PET-OMAD-S (machine-learned potential) run on Ca2ZnSn (0 1 0) surface [Amm2], 6.5 Å film finished: surface energy = 0.66 J/m^2
r2SCAN run on Nb2AsP [Imm2], (010) surface, 8.5 Å film (remark: doubtful: it includes the strain energy of another functional's geometry) finished: surface energy = 2.67 J/m^2
LDA run on B2 ZrRu (1 1 0) surface, 4.6 Å film (remark: doubtful: it includes the strain energy of another functional's geometry) finished: surface energy = 2.23 J/m^2
PBEsol run on umangite (Cu3Se2), (1 0 0) face, 12.5 Å film finished: surface energy = 1.15 J/m^2
PET-OMat-S (machine-learned potential) run on ordered Zr0.5Ti0.5N (11-20) surface [P-6m2], 6.1 Å film finished: surface energy = 2.02 J/m^2
MACE-MPA-0 (machine-learned potential) run on FeSi-type ruthenium monosilicide (0 0 1) surface [P213], 16.6 Å film finished: surface energy = 2.04 J/m^2
PBEsol run on NaAgCo2O4 (0 1 0) surface [C2/m], 7.2 Å film finished: surface energy = 1.47 J/m^2
SevenNet-l3i5 (machine-learned potential) run on indium bismuthide (1 0 0) surface [P4/nmm], 4.9 Å film finished: surface energy = 0.25 J/m^2
PBE run on RuIr (11-20) surface [R-3m], 5.4 Å film (remark: doubtful: it includes the strain energy of another functional's geometry) finished: surface energy = 2.98 J/m^2
Stillinger-Weber (force field) run on ZnTe [F-43m], (110) surface, 17.5 Å film finished: surface energy = 0.72 J/m^2 [expt.: surface energy 0.56 J/m² ((110) face, fracture energy, fracture experiments)]
LDA run on PtNiSi2 (1 0 0) surface [Pmn21], 5.2 Å film finished: surface energy = 2.12 J/m^2
LDA run on Li4AlTaO6 (0 1 0) surface [Amm2], 10.3 Å film (remark: doubtful: it includes the strain energy of another functional's geometry) finished: surface energy = 0.76 J/m^2
MACE-MPA-0 (machine-learned potential) run on NbW4 (0001) surface [R-3m], 4.6 Å film finished: surface energy = 3.72 J/m^2
LDA run on titanium nitride (1 1 0) surface, 4.5 Å film finished: surface energy = 3.47 J/m^2
PBEsol+D3(BJ) run on AgCu2Sn (1 0 0) surface [Ama2], 6.7 Å film (remark: doubtful: it includes the strain energy of another functional's geometry) finished: surface energy = 1.79 J/m^2
PBEsol run on YScAs2 [P4/mmm], (110) surface, 8.4 Å film finished: surface energy = 0.75 J/m^2